First-principles data

optB88-vdW gives B2 nickel monoaluminide (space group Pm-3m, No. 221) (strained +2.25% in shear between [001] and [110]) a lowest zone-center optical phonon frequency (negative if imaginary) of 264.9 1/cm.